Simulation summary

| formula | symmetry | case | theory | remark | result | expt. |
|---|---|---|---|---|---|---|
| tetragonal Al2MgSe4 | I-4, No. 82 | - | GGA-PBEsol | - | calculated largest E_g near the Fermi energy 2.632 eV; calculated HOMO-LUMO energy gap ΔE_HL 2.632 eV | - |
| CsCl-type InRh | - | substitutional hafnium on the rhodium site, 1 in 16 | HSE | - | substitution energy E_sub 2.03 eV | - |
| cubic AlY3C | Pm-3m, No. 221 | substitutional nitrogen on the carbon site, 1 in 8 | GGA-PBEsol | - | calculated HOMO-LUMO energy gap ΔE_HL 0.000 eV | - |
| KLi6IrO6 | R-3m | neutral Li vacancy, 28-atom cell | r²SCAN | - | D(E) averaged from about 0.4 eV below to about 0.4 eV above E_F 0.173 states/eV per atom; spin polarization P close to the Fermi level -94.09 %; total magnetic moment per cell 5 μB; largest single-site spin moment (m_max) 1.275 μB | - |
| rhombohedral PbAgNa2Cl6 | R3, No. 146 | - | HSEsol | - | D(E) averaged from about 0.4 eV below to about 0.4 eV above E_F 0.204 states/eV per atom | - |
| tetragonal AlAu5Mn | P4/mmm, No. 123 | substitutional zinc on the manganese site, 1 in 4 | r²SCAN | - | D(E) averaged from about 0.4 eV below to about 0.4 eV above E_F 0.297 states/eV per atom; spin polarization P close to the Fermi level -2.38 %; total magnetic moment per cell 4.498 μB; largest single-site spin moment (m_max) 4.521 μB | - |
| trigonal AlGa2N2As | P3m1, No. 156 | - | r²SCAN | - | a-axis lattice constant 3.401 angstrom; c-axis length 17.15 angstrom | - |
| hexagonal Sb2Te | - | substitutional manganese on the antimony site (site 3 of 3), 1 in 24 | OFR2 | - | D(E) averaged from about 0.4 eV below to about 0.4 eV above E_F 0.227 states/eV per atom; spin polarization P close to the Fermi level 20.81 %; total magnetic moment per cell 4.397 μB; largest single-site spin moment (m_max) 4.048 μB | - |
| stannite-type SnHgCu2Se4 | - | substitutional ruthenium on the tin site, 1 in 5 | optB88-vdW | doubtful: it includes the strain energy of another functional's geometry | substitution energy E_sub 1.89 eV | - |
| monoclinic zirconium trisulfide | P2_1/m, No. 11 | nanosheet, 1 layer | r2SCAN+D3(BJ) | - | cleaving energy 0.37 J/m² | - |
| Ti2MoPd | Fm-3m | (110) surface, 6.6 Å film | r2SCAN+SOC | - | D(E) averaged from about 0.2 eV below to about 0.2 eV above E_F 0.882 states/eV per atom | - |
| GaAl5 | P-6m2 | - | r²SCAN | doubtful | D(E) averaged from about 0.2 eV below to about 0.2 eV above E_F 0.348 states/eV per atom | - |
| tetragonal Fe2ThGe2 | I4/mmm, No. 139 | substitutional bismuth on the germanium site, 1 in 10 | r2SCAN+rVV10 | - | D(E) averaged from about 0.4 eV below to about 0.4 eV above E_F 0.681 states/eV per atom | - |
| triclinic Sn2MnMg3Br18 | P-1, No. 2 | - | GGA-PBEsol | doubtful: it relaxed to a cell whose proportions differ from the given one's by over 8% | hole effective mass (harmonic mean over directions) 0.605 m0; largest single-site spin moment (m_max) 2.843 μB; formation energy referenced to the R-3 phases of MgSnBr6 and MgMnBr6 4.221 meV per atom | - |
| tetragonal NiTiHf2 | P4/mmm, No. 123 | - | SG4 | - | D(E) averaged from about 0.2 eV below to about 0.2 eV above E_F 1.105 states/eV per atom; ⟨v_F⟩ 2.689 10⁵ m/s | - |
| monoclinic In3N2P | Cc, No. 9 | neutral nitrogen-on-phosphorus antisite, 36-atom cell | HISS | - | calculated largest E_g near the Fermi energy 0.543 eV; calculated HOMO-LUMO energy gap ΔE_HL 0.543 eV | - |
| monoclinic Ge2Si7C | Cm, No. 8 | - | GFN1-xTB (tight binding) | - | D(E) averaged from about 0.4 eV below to about 0.4 eV above E_F 0.122 states/eV per atom | - |
| Rh2Ge | - | (100)-oriented slab, about 11 Å thick, with Co for the outermost Rh | HSEsol | - | magnetic moment 0.31 Bohr magnetons per atom | - |
| orthorhombic PdPt2Ta | Pmmn, No. 59 | substitutional hafnium on the tantalum site, 1 in 8 | r2SCAN+SOC | - | D(E) averaged from about 0.4 eV below to about 0.4 eV above E_F 0.444 states/eV per atom | - |
| PdNi2InSb | P3m1 | (11-20) surface, 8.4 Å film | GGA-PBEsol | - | calculated band gap 0.00 eV | - |
| (11-20) rhombohedral Au2InSb surface | R-3m, No. 166 | 4.2 Å film | HSE | doubtful: it includes the strain energy of another functional's geometry | surface energy σ 0.50 J/m² | - |
| monoclinic Si2C3 | Cm, No. 8 | neutral missing silicon atom (site 4 of 4), 50-atom cell | r²SCAN | - | calculated largest E_g near the Fermi energy 0.297 eV; calculated HOMO-LUMO energy gap ΔE_HL 0.297 eV | - |
| CaPb | P4/mmm | (110) surface, 10.1 Å film | r2SCAN+SOC | doubtful | D(E) averaged from about 0.2 eV below to about 0.2 eV above E_F 0.387 states/eV per atom | - |
| (100) tetragonal Zn2MgTe3 surface | I-4m2, No. 119 | 8.7 Å film | WC | doubtful: it includes the strain energy of another functional's geometry | surface energy σ 0.32 J/m² | - |
| monoclinic copper germanium sulfide | - | - | r²SCAN | - | formation energy -0.42 eV/atom | formation enthalpy = -213.7 kJ/mol (298 K, EMF) |
| PdIrNb2 | - | (110)-oriented slab, about 8 Å thick | GGA-PBEsol | - | workfunction 4.28 eV | - |
| trigonal CuMgCa | P31m, No. 157 | substitutional iron on the copper site (next to 3 Ca and 6 Mg), 1 in 18 | r²SCAN | - | a-axis lattice constant 7.484 angstrom; c-axis length 4.219 angstrom; average distance from the dopant site to its 9 nearest neighbors 2.898 angstrom; volume change per atom 0.274 % | - |
| monoclinic CdSbTe2Cl | C2/m, No. 12 | - | HSE | - | atomic volume 32.3 A^3/atom | - |
| rhombohedral yttrium sesquiselenide | R-3c, No. 167 | - | GGA-PBEsol | - | second-order elastic constant C33 85.59 GPa; second-order elastic constant C44 25.69 GPa; Poisson's ratio ν_H in the Hill approximation 0.359; speed of sound (longitudinal, polycrystalline) 4.299 km s⁻¹; transverse acoustic velocity v_T in polycrystalline form 2.018 km s⁻¹; θ_D from the mean sound velocity 222.8 K | - |
| orthorhombic magnesium tetraboride | Pnma, No. 62 | substitutional ruthenium on the magnesium site, 1 in 8 | r²SCAN | - | a-axis lattice constant 5.446 angstrom; cell length b 4.377 angstrom; c-axis length 7.457 angstrom; average distance from the dopant site to its 5 nearest neighbors 2.308 angstrom; volume change per atom 0.077 % | - |
| NaZr2VF11 | C2/m | Cl substituting for F (site 4 of 5), 1 in 22 | r²SCAN | - | substitution energy E_sub 2.59 eV | - |
| tetragonal Co4Cr | I4/m, No. 87 | - | GGA-PBEsol | doubtful; without LO-TO splitting | highest Γ-point phonon frequency 267 1/cm | - |